clean Al(111) surface, Al atom (in C4H10AlO; bonded to O and C, and to 2 Al of the surface) of the adsorbed product of the step AlMe2(OiPr) → AlMe(OiPr)* + Me*, coverage 0.91 per nm² | r2SCAN on r2SCAN+rVV10 geometries (remark: the product may have lower forms) | net Bader charge of the aluminum atom in the ground state: 1.40 e | Bader charge on core-ionised Al, counting the hole's positive charge: 0.40 e | Bader electrons gained by the adsorbate upon core-hole creation (overestimates the charge transfer): 1.80
hexagonal Pd2Si in P-62m, Al substituting for Si, the lowest of the inequivalent sites | r²SCAN | Al Bader charge: 1.90 e | local magnetic moment on Al: 0 Bohr magnetons | Ω_rel: 1.9 Å3 | shortest aluminum-palladium distance: 2.48 Å